DFT results

When Li3Ag (Fm-3m) (+1.6% biaxial strain in the (001) plane) is calculated with PBEsol, the density ρ is 3.291 g/cc, the mean NN distance is 2.764 Å, the shortest Ag–neighbor distance in the first coordination shell is 2.764 Å, the longest Ag bond length in the first coordination shell is 2.764 Å and the relative change in the (001) interplanar spacing is -2.552 %.
We ran WC on Au7GeSi (P3m1) and found that its calculated energy band gap is 0.0 eV.